DFT results

Ba$_{3}$As$_{2}$ (barium arsenide) (R$\bar{3}$c, rhombohedral) by r2SCAN + SOC => energy separation of the spin-split valence bands 0.00 meV, spin-splitting parameter α of the valence band 0.00 eV Å, magnitude of the conduction-band spin splitting 0.00 meV, spin-splitting coefficient α$_{CB}$ 0.00 eV Å